Crystal & Space group & Theory & Remark & Calculated band gap [eV] & experiment \\
\hline
Y3Fe7Ga2 & R-3m & DFT-r2SCAN & - & 0.00 & - \\
HgTl₃Cs₃Br₈ & R-3m & r2SCAN+rVV10 & - & 2.41 & - \\
K2Ag2PuTe4 & C2/m & DFT-HSE06 & HSE06 closes the semilocal gap, though in our runs on magnetic salts it nearly always widened so narrow a gap, so its electrons may have settled in another state & 0.00 & - \\
Zn₂BrCl₃ & Pmm2 & DFT-HSE06 & - & 4.41 & - \\
Pr2PdGa12 & P4/nbm & DFT-r2SCAN & 4f levels left out & 0.00 & - \\
PaPdLiTe₃ & P2₁/m & r2SCAN+rVV10 & - & 0.45 & - \\
post-perovskite IrNaO₃ & - & DFT-HSE06 & - & 0.00 & - \\
NbCr₃Na₂Se₈ & P2/m & DFT-HSE06 & - & 0.62 & - \\
ULa₃K₄S₈ & R-3m & DFT-HSE06 & - & 1.13 & - \\
PuCe₂Cs₃Te₆ & C2/m & DFT-HSE06 & - & 1.90 & - \\
Al₂BaS₄ & P4/nbm & DFT-HSE06 & - & 4.92 & Al2BaS4 (cubic, Pa-3): band gap 4.1 eV \\
CaAs₂O₆ & C2/c & DFT-HSE06 & - & 4.89 & - \\
SrCs₂I₄ & C2/m & r2SCAN+rVV10 & - & 3.90 & - \\
C11H10ClN3O & P-1 & r2SCAN+rVV10 & - & 3.54 & - \\
AgRb₃F₇ & P4/mbm & DFT-HSE06 & - & 1.24 & - \\
NO₂BF₄ & P2₁/c & DFT-HSE06 & - & 5.94 & - \\
La2Ti2O7 & Cmc21 & DFT-HSE06 & - & 4.45 & La2Ti2O7 (P21): optical gap 4.0 eV \\
HfHgS₂ & R3m & r2SCAN+rVV10 & - & 0.29 & - \\
Cd₂Tl₃I₇ & Pbam & DFT-HSE06 & - & 2.36 & - \\
PtCs₂Br₂F₄ & I4/mmm & DFT-HSE06 & - & 2.67 & - \\
BiCeO₂Cl₂ & P4mm & DFT-HSE06 & - & 2.14 & - \\
Fe₅Ti₆Ge & Immm & DFT-r2SCAN & - & 0.00 & - \\
Yb₂RbCsP₂ & P4mm & DFT-HSE06 & - & 1.51 & - \\
HfNiGa & P-62c & DFT-r2SCAN & - & 0.00 & - \\